YIn8Ga16Al7O48 in C2
functional: r2SCANh
total magnetic moment per atom: 0.00 μ_B/atom

Y8Ni3SnF32 in C2/m
functional: r2SCAN+U
remark: the magnetic order is undecided
total magnetic moment per atom: 0.05 μ_B/atom

VAlB in Cmcm
functional: DFT-r2SCAN
remark: the magnetic order is undecided
total magnetic moment per atom: 0.08 μ_B/atom

LiTi4N4 in I4/m
functional: DFT-r2SCAN
total magnetic moment per atom: 0.00 μ_B/atom

Y24Al7OsO48 in Cm
functional: DFT-r2SCAN
remark: the magnetic order is undecided
total magnetic moment per atom: 0.01 μ_B/atom

InSe (indium monoselenide) in R-3m
functional: r2SCAN+rVV10
total magnetic moment per atom: 0.00 μ_B/atom

NiBe3 in I4/mmm
functional: DFT-r2SCAN
total magnetic moment per atom: 0.00 μ_B/atom

In2AlN3 in I-4m2
functional: r2SCAN+rVV10
total magnetic moment per atom: 0.00 μ_B/atom